Simulation summary

α-Al2O3 (space group R-3c), C–Cl defect pair (CO–ClO), lowest formation energy configuration for each q by HSE06 (remark: not checked against measurements) => min eig(Pij), elastic dipole tensor, q = +1, EF − E_VBM = 0 (positive for expansion) 14.6 eV, second-largest principal value of the elastic dipole tensor Pij at q = +1 with the Fermi level at the valence band edge (positive sign for expansion) 24.8 eV, maximum eigenvalue of the elastic dipole tensor Pij for q = +1 and EF = E_VBM (positive = expansive) 38.5 eV